First-principles data

[MACE-MPA-0 (machine-learned potential)] PbGe5 (space group P3m1): lowest zone-center optical phonon frequency (negative if imaginary) = 39.05 cm⁻¹